Computed values

Formula; Symmetry; Case; Method; Remark; Result
Ta3Mo; P4/mmm; -1.5% biaxial strain in the (001) plane; EAM (force field); -; wavenumber of the lowest-lying optical phonon at the Brillouin zone centre (negative if imaginary) 84.55 cm-1
N5 V2 W3; P-6m2, No. 187; -; PET-MAD-S 1.6 (machine-learned potential); -; wavenumber of the lowest-lying optical phonon at the Brillouin zone centre (negative if imaginary) 68.61 cm-1
C1 Ge2 Pb3; P3m1, No. 156; -; PBEsol; -; wavenumber of the lowest-lying optical phonon at the Brillouin zone centre (negative if imaginary) 26.45 cm-1
As1 Ca2 H3 O6; P-62m, No. 189; -; PBEsol; doubtful: two programs disagree under PBEsol; "wavenumber of the lowest-lying optical phonon at the Brillouin zone centre (negative if imaginary) -109.0 cm-1; mean clamped-ion dielectric constant 4.548; direction-averaged n(0) 2.133"
ordered In0.75Ga0.25Se; Cm, No. 8; +1.2% uniaxial deformation along [010]; PBE+D3(BJ); -; wavenumber of the lowest-lying optical phonon at the Brillouin zone centre (negative if imaginary) 40.90 cm-1
ordered Sc0.75Al0.25N; P-43m, No. 215; -1.5% uniaxial deformation along [110]; SevenNet-0+D3(BJ) (machine-learned potential); -; wavenumber of the lowest-lying optical phonon at the Brillouin zone centre (negative if imaginary) 207.7 cm-1
Au1 Na1 Te1; P63/mmc, No. 194; -1% uniaxial deformation along [0001]; MACE-MPA-0 (machine-learned potential); -; wavenumber of the lowest-lying optical phonon at the Brillouin zone centre (negative if imaginary) 15.40 cm-1
C4 Cr3 Fe1; Pmmm, No. 47; -; PET-OMat-S (machine-learned potential); -; wavenumber of the lowest-lying optical phonon at the Brillouin zone centre (negative if imaginary) 109.0 cm-1
Ge2 Hf2 Ni1 Pt1; P-4m2, No. 115; -; PET-MAD-S 1.6 (machine-learned potential); -; wavenumber of the lowest-lying optical phonon at the Brillouin zone centre (negative if imaginary) 97.78 cm-1
Ga1 N1; -; -; PET-OMat-S (machine-learned potential); -; wavenumber of the lowest-lying optical phonon at the Brillouin zone centre (negative if imaginary) 145.6 cm-1
CdI2-type PtSe2; -; -2% uniaxial deformation along [0001]; PBE+D3(BJ); -; wavenumber of the lowest-lying optical phonon at the Brillouin zone centre (negative if imaginary) 159.8 cm-1
TiAl12; Im-3; -; SevenNet-0 (machine-learned potential); -; wavenumber of the lowest-lying optical phonon at the Brillouin zone centre (negative if imaginary) 108.3 cm-1
Ge1 Nb1 Si1 Zr1; Pmmm, No. 47; -; PET-OMAD-S (machine-learned potential); -; wavenumber of the lowest-lying optical phonon at the Brillouin zone centre (negative if imaginary) -52.32 cm-1
ordered In0.5Ga0.5S0.5Se0.5; P3m1, No. 156; biaxial ε∥ = +3.6%, (0001) plane; LDA; -; wavenumber of the lowest-lying optical phonon at the Brillouin zone centre (negative if imaginary) 20.89 cm-1
Ge1 Se2; I-42d, No. 122; -; MACE-MPA-0 (machine-learned potential); -; wavenumber of the lowest-lying optical phonon at the Brillouin zone centre (negative if imaginary) 42.14 cm-1
B8 Ta3 V3; Cm, No. 8; -; MACE-MPA-0 (machine-learned potential); -; wavenumber of the lowest-lying optical phonon at the Brillouin zone centre (negative if imaginary) 143.7 cm-1